Crystal & Space group & Case & Theory & Remark & Result \\
\hline
SrIn$_2$Se$_4$ & R$\bar{3}$m & - & HSE06+D3 & - & formation energy -1.05 eV/atom \\
Sc2Zr2GeS8 & C2/m & - & DFT-r2SCAN & - & formation energy -1.65 eV/atom \\
Hf3Ti & P-6m2 & slab: large & DFT-r2SCAN & - & adsorption energy of Cl by r2SCAN -3.03 eV \\
ScTaN$_2$ & P6$_3$/mmc & - & DFT-HSE06 & - & computed least direct gap 0.33 eV; computed band gap with spin-orbit coupling 0.16 eV \\
NaMn$_2$FeO$_6$ & Pnma & - & r²SCAN+U & - & magnetic moment 0.10 μB/atom \\
BaZr$_2$Ir$_3$Al$_3$ & P4/nmm & (001) surface & DFT-r2SCAN & - & work function 2.03 eV \\
ThGe$_2$ & Cmcm & (021) surface & DFT-r2SCAN & - & adsorption energy of whole H2 in r2SCAN -0.15 eV \\
Ac$_2$OsN$_3$ & Immm & - & r²SCAN+rVV10 & - & density 11.27 g/cm³; energy above competing phases -33 meV/atom; cohesive energy 6.13 eV/atom; states at Fermi level 0.39 per eV per atom \\
Cs$_5$Sc$_4$O$_8$ & Cmmm & (010) surface & r²SCAN+rVV10 & - & surface energy 0.05 J/m2 \\
Cs3BC7 & C2221 & (010) surface & r²SCAN+rVV10 & - & surface energy 0.11 J/m2 \\
Tb$_2$MgNi$_2$ & P4/mbm & - & DFT-r2SCAN & 4f moments left out & magnetic moment 0.00 μB/atom \\
NbGaSb & P4/nmm & (001) surface & DFT-r2SCAN & on (001), C next to Sb, H to Nb and Sb & barrier to splitting gaseous CH4 in r2SCAN 2.64 eV; transition-state energy for splitting CH4 in r2SCAN 2.64 eV \\